Simulation summary

r2SCAN gives MnBe₂ [P6₃/mmc] a volume of 9.3 Å^3/atom. Meep, on r2SCAN+rVV10 with the gap of HSE06 gives Na₃Se₄ [P1] a wire grid polarizer contrast ratio at 193 nm of 45.3 dB and a wire-grid transmission for the passed polarisation at 193 nm of 28 %. r2SCAN gives Fe₃Pt₂ [I4/mmm] a magnetization M of 2.03 μB per atom. r2SCAN+rVV10 predicts that Cs₂BeGeTe₄ [Fddd] (temperature: 300) has a lattice thermal conductivity along the c axis at 300 K (BTE, r2SCAN) of 0.22 W/m·K.